DFT results

Sr-site-substituted SrTiO₃ in the perovskite structure (4 Ba per 8 f.u.), one quasi-random cell, (110) film clamped to the lattice of SrRuO3, space group Ama2, pseudocubic axes a ≤ b by LDA (remark: not checked against measurements; functionals give different space groups; for one orientation of the dopants; the cell is polar, so this may be a frozen ferroelectric's response; omits the quantum motion that keeps real SrTiO3 non-polar; includes local shifts around the defects) -> ionic polarization from formal charges 11.4 μC/cm²
16-formula-unit anatase TiO₂ cell containing 1 Gd_Ti and 1 F_O, lowest-energy configuration found, zero stress, space group Pm, axes of the ideal anatase cell with a ≤ b by GGA-PBEsol (remark: not checked against measurements; functionals give different space groups; the cell is polar, so this may be a frozen ferroelectric's response; includes local shifts around the defects) -> ionic polarization from formal charges 2.3 μC/cm²
Zn/F co-substituted rutile TiO₂ (1 Ti-site Zn and 2 O-site F per 16 f.u.), stress-free Cm structure, most stable atomic arrangement found, ideal rutile cell setting (a ≤ b) by GGA-PBEsol (remark: not checked against measurements; functionals disagree on whether it's polar; the cell is polar, so this may be a frozen ferroelectric's response; undoped rutile TiO2 comes out much too soft; includes local shifts around the defects) -> ionic polarization from formal charges 4.9 μC/cm²
perovskite BaTiO₃:Mg,La (1 Mg_Ti + 2 La_Ba per 8 f.u.), lowest-energy ordering among those sampled, stress-free, SG Amm2, pseudocubic lattice parameters ordered a ≤ b ≤ c by LDA (remark: not checked against measurements; functionals disagree on whether it's polar; the cell is polar, so this may be a frozen ferroelectric's response; includes local shifts around the defects) -> ionic polarization from formal charges 15.6 μC/cm²
perovskite SrZrO3 with 2 Gd for Sr and 1 Sr vacancy in 8 formula units, lowest arrangement found, stress-free, space group Pm, pseudocubic axes a ≤ b ≤ c by GGA-PBEsol (remark: not checked against measurements; the cell is polar, so this may be a frozen ferroelectric's response; includes local shifts around the defects) -> ionic polarization from formal charges 13.0 μC/cm²
Ca-site-substituted CaTiO₃ in the perovskite structure (1 Zn per 8 f.u.), zero-stress equilibrium, Pm structure, pseudocubic a ≤ b ≤ c by GGA-PBEsol (remark: not checked against measurements; the perovskite cell's tilts and polarity may come from its cation order; the cell is polar, so this may be a frozen ferroelectric's response; includes local shifts around the defects) -> ionic polarization from formal charges 26.6 μC/cm²
perovskite CaTiO₃ with 1 substitutional W_Ti and 1 V_Ca in 8 formula units, most stable configuration found, fully relaxed, P1 symmetry, pseudocubic a ≤ b ≤ c by r2SCAN+rVV10 (remark: not checked against measurements; the perovskite cell's tilts and polarity may come from its cation order; the cell is polar, so this may be a frozen ferroelectric's response; includes local shifts around the defects) -> ionic polarization from formal charges 12.0 μC/cm²
Ti-site-substituted PbTiO₃ in the perovskite structure (1 Zr per 8 f.u.), P4mm, stress-free, axes a_pc ≤ b_pc ≤ c_pc by r2SCAN+rVV10 (remark: not checked against measurements; functionals give different forms of the perovskite cell; the cell is polar, so this may be a frozen ferroelectric's response; includes local shifts around the defects) -> ionic polarization from formal charges 59.1 μC/cm²
perovskite SrZrO₃:Al,F (1 Al_Zr + 1 F_O per 8 f.u.), most stable configuration found, fully relaxed, P1 symmetry, pseudocubic a ≤ b ≤ c by GGA-PBEsol (remark: not checked against measurements; the cell is polar, so this may be a frozen ferroelectric's response; includes local shifts around the defects) -> ionic polarization from formal charges 2.8 μC/cm²
rock-salt BaO with 1 Mg for Ba in 16 formula units, stress-free, space group R3m, pseudocubic axes a ≤ b ≤ c by LDA (remark: not checked against measurements; the cell is polar, so this may be a frozen ferroelectric's response; includes local shifts around the defects) -> ionic polarization from formal charges 12.1 μC/cm²
perovskite BaTiO₃:Y,Al (1 Y_Ba + 1 Al_Ti per 8 f.u.), solid solution modeled by a single SQS, zero applied stress, Cm space group, a ≤ b ≤ c in pseudocubic notation by LDA (remark: not checked against measurements; the cell is polar, so this may be a frozen ferroelectric's response; includes local shifts around the defects) -> ionic polarization from formal charges 18.3 μC/cm²
perovskite BaTiO3 with 4 Sr for Ba and 4 Hf for Ti in 8 formula units, one quasi-random cell, stress-free, space group P1, pseudocubic axes a ≤ b ≤ c by GGA-PBEsol (remark: not checked against measurements; the cell is polar, so this may be a frozen ferroelectric's response; includes local shifts around the defects) -> ionic polarization from formal charges 8.8 μC/cm²